The etch step (*N)2(*NH)SiCl + HCl(g) → (*N)(*NH)SiCl2 + *NH (HCl breaking the Si-N back bond (to *N)) on β-Si₃N₄(0001) at surface densities of 6.0 Cl nm⁻² and 6.0 NH nm⁻² (in-plane cell area of 1.50 nm²) was studied in r2SCAN+rVV10 (remark: not checked against measurements), where its adsorption energy before reaction (negative if bound) equals -0.16 eV and its reaction energy (from the separated reactants to the product, at the best site found) equals 0.95 eV. Within r²SCAN, an O atom (bonded to 3 In and 1 Zn; 2.86 Å from the defect) at an O vacancy (charge 0; the missing O was bonded to 4 In; nearest metals In at 1.9 Å, In at 2.2 Å, In at 2.3 Å, In at 2.7 Å and In at 3.9 Å) in amorphous mixed oxide of indium, gallium and zinc in the atomic proportions 4:1:1 (remark: not checked against measurements; a learned potential made the glass; with the core hole its sign may differ) is found to have an initial-state O 1s binding-energy shift (relative to its element's mean in the defect-free film) of 0.06 eV and an initial-state O 1s binding-energy shift (relative to the same atom without the defect) of 0.27 eV. Within r²SCAN, an O atom (bonded to 1 In and 2 Ga; 3.43 Å from the defect) at interstitial H (charge +1; as a hydroxyl; nearest metals Ga at 2.3 Å, Ga at 2.5 Å, Ga at 2.5 Å, Ga at 2.7 Å and Ga at 3.2 Å) in amorphous In-Ga oxide (In:Ga = 1:5) (remark: such values missed their lab check; a learned potential made the glass) is found to have a quadrupole coupling C_Q of ¹⁷O of 5.80 MHz and a field-gradient asymmetry η of 0.46. aqueous [TaO(C5H7O2)2(OH)] (distorted octahedral, singlet, ligand bound by 4 carbonyl O; ligand, in any protonation state: acetylacetonate) was studied in ωB97M-V/SMD//B3LYP-D4 with no outer waters, where its lowest Wiberg bond order from Ta to the ligand's carbonyl O equals 0.30, its highest Wiberg bond order from Ta to the ligand's carbonyl O equals 0.59, its Wiberg bond order from Ta to oxo equals 1.70 and its Wiberg bond order from Ta to hydroxide equals 0.88. TiAl (P4/mmm) (L10 structure, under a constant hydrostatic tension of 2 GPa, in tension along [001], other stresses relaxed, stress and strain counted from the hydrostatic state) was studied in r²SCAN (remark: not checked against measurements; in r2SCAN an instability sets in before the peak), where its ideal tensile strength (first peak of the true stress) equals 28.7 GPa and its engineering tensile strain at the peak stress equals 35 %. an M-phase (P21/c) ZrO₂ (001) film with 6 layers of metal ions and vacuum on both sides (p(2×1), clean surfaces, 1 Ce on Zr sites per 54 Å², dopants one cation layer below the surface) was studied in one-shot HSE06 on r2SCAN+rVV10 orbitals and geometries (remark: not checked against measurements; the k-mesh can miss a band edge), where its ionisation energy (face near the dopants) equals 8.89 eV, its ionisation energy (far face) equals 8.81 eV, its electron affinity (face near the dopants) equals 4.30 eV, its electron affinity (far face) equals 4.22 eV and its computed band gap (counting any surface states) equals 4.59 eV. V_O–Hf_Ge in alpha-quartz GeO₂ (P3₁21) (charge +1, spin 1/2, about C1 symmetry, nucleus: O with 2 Ge at 1.74 to 1.78 Å, 1.78 Å from the atom with the most spin) was studied in r2SCAN on HSE06 geometries (remark: this charge is never the stable one), where its quadrupole coupling eQVzz/h of ¹⁷O equals -6.55 MHz and its net spin on the atom (in its Voronoi cell) equals 0.126 electrons. Mg_Al–Be_Al in AlN (charge 0, spin 1, about C1 symmetry, nucleus: Be with 3 N at 1.68 to 1.70 Å, part of the defect, 2.58 Å from the atom with the most spin) was studied in PBEsol on HSE06 geometries, where its isotropic ⁹Be hyperfine coupling a equals 1.60 MHz, its axial ⁹Be hyperfine coupling b (A∥ = a + 2b) equals -0.31 MHz, its quadrupole coupling eQVzz/h of ⁹Be equals 1.89 MHz and its net spin on the atom (in its Voronoi cell) equals 0.009 electrons.